When tetragonal AlHfV [P4/nmm] is calculated with PET-OMat-S (machine-learned potential) (remark: without LO-TO splitting), the highest phonon wavenumber at q = 0 (without LO–TO splitting) is 351 cm-1.

We ran PBEsol on orthorhombic CoLaSi3 [Fmm2] (remark: doubtful: it relaxed to a cell whose proportions differ from the given one's by over 8%) and found that its electronic density of states near the Fermi level (within about 0.4 eV) is 0.363 states/eV per atom and its maximum zone-centre vibrational frequency of the computational cell is 380.9 cm-1.

When rhombohedral AuC4N4Na3 [R3c] is calculated with PBEsol, the formation energy per atom is -0.03 eV atom⁻¹.

We ran AM05 on monoclinic IrSiTe [P21/c] and found that its mean atomic volume is 19.0 A^3/atom.

We ran optB88-vdW on trigonal Br6GeRbSb [P312] (+2% uniaxial strain parallel to [0001]) (remark: doubtful: it relaxed to a cell whose proportions differ from the given one's by over 8%) and found that its E_strain is 0.407 meV atom⁻¹ and its uniaxial normal stress (compression negative) is 0.170 GPa.

We ran r2SCAN on tetragonal Sn2Ti [I4/mcm] and found that its mean atomic volume is 23.0 A^3/atom.

When Lu2PbI2 [R-3m] (-0.75% biaxial strain in the (0001) plane) is calculated with rVV10 (remark: without LO-TO splitting), the highest phonon wavenumber at q = 0 (without LO–TO splitting) is 134 cm-1.

We ran WC on rhombohedral Al5As6In2Sb [R3m] and found that its calculated E_g is 0.00 eV.